RPBE//rev-vdW-DF2 predicts that the reaction Ta(CO)4* → Ta(CO)3* + CO* on N-terminated ε-TaN(10-11) (remark: this method puts whole depositions too far uphill) has a ΔrE for separately adsorbed species of -0.18 eV.
binary-encounter-Bethe (BEB) theory on Hartree-Fock orbitals with an ωB97M-V threshold gives gaseous RhCp(CO)(py) (name: carbonyl(cyclopentadienyl)(pyridine)rhodium) (remark: not checked against measurements; Hartree-Fock's electronic state may differ from DFT's) a total EI cross section (8 eV) of 0.600 Å², a total EI cross section (10 eV) of 1.49 Å², a total EI cross section (12 eV) of 3.14 Å², a total EI cross section (15 eV) of 6.00 Å², a total EI cross section (20 eV) of 11.8 Å² and a total EI cross section (30 eV) of 21.1 Å².
r²SCAN+rVV10 predicts that the reaction [C2H3O2]* + HfCpCl3 → Cl* + [C2H3O2]Hf(C5H5)Cl2 (HfCpCl3 = trichloro(cyclopentadienyl)hafnium) at a full inhibitor layer of acetic acid (bound by AcOH + OH* → C2H3O2* + H2O; 3.4 per nm²), less one molecule per cell, on a-SiO2 slab with 4.1 surface OH per nm² (1.45 nm² cell) (remark: not checked against measurements; an unconfirmed saddle; one patch of a glass that a learned potential made; the slab has a lower form) has an apparent barrier (transition state vs. separated reactants) of 0.11 eV and a transition-state energy relative to the adsorbed state of 1.05 eV.
r²SCAN-D4//ωB97X-D3(BJ) predicts that the gas-phase dissociative ionization e⁻ + ZrCp(OH) → ZrCp + OH⁺ + 2 e⁻ (remark: not checked against measurements; a ground state's spin is unsure) has a 0 K thermochemical limit for the reaction of 18.51 eV.
hybrid DFT (HSE06) gives wurtzite AlN alloyed with Ca and Ge at 4.17% and 4.17% of the cation sites, respectively (stress-free, one quasi-random Al44Ca2Ge2N48 cell) a longitudinal wave velocity along the c axis at constant electric displacement of 10.63 km s⁻¹.
hybrid DFT (HSE06) gives the (Mg_Hf + H_i) complex in monoclinic HfO2 (#14) (charge 0, spin 1/2, about C1 symmetry, nucleus: Hf with 7 O at 2.06 to 2.17 Å, 2.06 Å from the atom with the most spin) (remark: this charge is never the stable one) a net unpaired spin inside the atomic Voronoi polyhedron of -0.017 electrons, a local s-channel spin population (PAW-sphere projection) of -0.001 electrons, an integrated p spin density inside the atomic PAW sphere of -0.001 electrons and an integrated d spin density inside the atomic PAW sphere of -0.017 electrons.
LAK on r²SCAN geometries predicts that an In atom (bonded to 4 O; to 5 O without the defect; 2.51 Å from the defect) at an O vacancy holding one H (charge -1; as H on metal; the missing O was bonded to 4 In; nearest metals In at 1.9 Å, In at 2.0 Å, In at 2.5 Å, In at 2.7 Å and Ga at 3.6 Å) in low-density amorphous InGaZnO4 (5.53 g/cm³) (remark: such values missed their lab check, which had only other elements; a learned potential made the glass; metals trap two of the electrons, and in HSE06 such forms are almost never as stable as charge +1; includes a lasting rearrangement of the glass) has a ¹¹⁵In NQCC (C_Q) of 269 MHz.
DFT (r2SCAN) predicts that In_Si in CaF2-type NiSi2 (remark: not checked against measurements) has a one third of the trace of the isotropic elastic dipole tensor, Tr(P)/3 (positive if the defect expands the lattice) of 8.9 eV.